- (10-10) surface of α-quartz SiO2 bearing 7.6 vicinal silanols per nm², band of the bend of OH bonded to Si (the lower in wavenumber of 2 such; one mode per cell) at the reacting site after the step O-H* + HfCl4 → O-HfCl3* + HCl, 1.3 nm² supercell: r2SCAN+rVV10 (remark: not checked against measurements; the product may have lower forms) infrared intensity (per cell, field normal to the surface) 5.0 km/mol
- a-InGaZnO4 with 6.9 surface OH sites per nm², band of the antisymmetric Zn-O stretch of O bonded to Hf and two Zn (one mode per cell) at the reacting site before the step O-HfCl3* + H2O → O-HfCl2(OH)* + HCl (earlier: HfCl4 binds at O-H and loses Cl as HCl), 1.2 nm² supercell: DFT (PBEsol) (remark: not checked against measurements; one small patch, and a learned potential made the glass; other bonds also changed, which the equation doesn't show) infrared intensity (per cell, field normal to the surface) 3.9 km/mol
- (-111) facet of monoclinic HfO2 hydroxylated to 2.3 terminal and 2.3 bridging OH sites per nm², band of the Hf-O stretch of O bonded to Hf and Si (mixed with the antisymmetric Hf-O stretch of O bonded to three Hf and Si; Si-O stretch of O bonded to three Hf and Si; one mode per cell) at the reacting site after the step O-H* + Si(nPr)Cl3 → O-Si(nPr)Cl2* + HCl, 1.3 nm² supercell: DFT (PBEsol) (remark: not checked against measurements; the product may have lower forms) infrared intensity (per cell, field normal to the surface) 5.2 km/mol
- β-Si3N4(0001) with surface densities of 6.0 nm⁻² for NH2 and 6.0 nm⁻² for NH, band of the symmetric N-H stretch of NH2 bonded to Hf and Si (one mode per cell) at the reacting site after the step N-Hf(NH2)(NMe2)2* + NH3 → N-Hf(NH2)2(NMe2)* + HNMe2 (earlier: Hf(NMe2)4 binds at N-H and loses NMe2 as HNMe2, then NH3 replaces the grafted group's NMe2 with NH2, releasing HNMe2), 1.5 nm² supercell: DFT (PBEsol) (remark: not checked against measurements; another conformer than in r2SCAN+rVV10; the product may have lower forms) infrared intensity (per cell, field normal to the surface) 0.2 km/mol